Computed values

Task: estimate the harmonic transition-state theory on RPBE//rev-vdW-DF2 result for loss of one H atom from adsorbed SiHCH3 to the surface, forming SiCH3* and H*, on Si-terminated MoSi2(112) in the tetragonal phase (remark: the surface itself rearranges).
Answer: log10 of the backward rate constant in s⁻¹ (300 °C, per site at unit coverages) 5.3

Task: estimate the harmonic transition-state theory on rev-vdW-DF2 result for SiH2I2* dissociation to SiH2I* + I* at the (110) surface of molybdenum (remark: this method missed its lab check on barriers; it probably has a faster way to split; no saddle, as the path falls straight to the products; a reactant or product has no intact minimum; further bonds break past the saddle).
Answer: log10 of the backward rate constant in s⁻¹ (300 °C, per site at unit coverages) 9.1

Q: What does harmonic transition-state theory on r2SCAN+rVV10//rev-vdW-DF2 give for the reaction Al(acac)(CH3)2* → Al(CH3)2* + acac* on Ru(0001) (acac: acetylacetonate) (remark: the same calculation in rev-vdW-DF2 missed its lab check on barriers; only an estimate, as no saddle converged; further bonds break past the saddle)?
A: The log10 of the backward rate constant in s⁻¹ (300 °C, per site at unit coverages) is 9.0 and the log10 of the reaction probability per collision from the gas (300 °C) is 0.0.

Task: estimate the harmonic transition-state theory on RPBE//rev-vdW-DF2 result for SiHF3* dissociation to SiF3* + H* at the (211) surface of rhodium (remark: the path may rise further; it probably has a faster way to split; only an estimate, as no saddle converged).
Answer: log10 of the backward rate constant in s⁻¹ (300 °C, per site at unit coverages) 3.0 and log10 of the reaction probability per collision from the gas (300 °C) -4.2

Q: What does harmonic transition-state theory on r2SCAN+rVV10//rev-vdW-DF2 give for the reaction SiF* + H* → HF* + Si* on Si-terminated C54-TiSi2(111) (remark: the same calculation in rev-vdW-DF2 missed its lab check on barriers; the surface itself rearranges; a lower path, on which other bonds change too, may exist)?
A: The log10 of the backward rate constant in s⁻¹ (300 °C, per site at unit coverages) is 7.4.